DFT results

compound	symmetry	system	functional	remark	result
CoPdAgIn	Pmmm	+3% shear, axes [001] and [010]	PBEsol	doubtful: it relaxed to a cell whose proportions differ from the given one's by over 8%	lowest Γ-point phonon frequency excluding acoustic modes (imaginary reported as negative) 81.53 cm^-1
Mo₂BGa	P6₃/mmc	-	PET-OMat-S (machine-learned potential)	-	lowest Γ-point phonon frequency excluding acoustic modes (imaginary reported as negative) 85.55 cm^-1
Li₂CdGeSe₂Te₂	Fmm2	-	PBEsol+D3	-	lowest Γ-point phonon frequency excluding acoustic modes (imaginary reported as negative) 25.03 cm^-1
Ba2MgPd	R3m	-	PBEsol	-	lowest Γ-point phonon frequency excluding acoustic modes (imaginary reported as negative) 48.49 cm^-1; phonon-limited in-plane resistivity ρ_ab at 300 K 48.36 uOhm cm; phonon contribution to the c-axis resistivity at 300 K 56.54 uOhm cm; electron-phonon coupling strength λ 0.263; 300 K electron mean free path 8.377 nm
trimanganese silicide	Pm3̄m	-	SevenNet-0 (machine-learned potential)	-	lowest Γ-point phonon frequency excluding acoustic modes (imaginary reported as negative) -142.0 cm^-1
Sc₂Zr₂CoNiZn₂	I4mm	under an applied pressure of 2 GPa	r²SCAN	-	lowest Γ-point phonon frequency excluding acoustic modes (imaginary reported as negative) 79.42 cm^-1
AlClBrI	P21/m	-	PET-MAD-S 1.6+D3(BJ) (machine-learned potential)	-	lowest Γ-point phonon frequency excluding acoustic modes (imaginary reported as negative) 24.12 cm^-1
LaIrRh	Imma	-	PET-OMat-S (machine-learned potential)	-	lowest Γ-point phonon frequency excluding acoustic modes (imaginary reported as negative) 45.36 cm^-1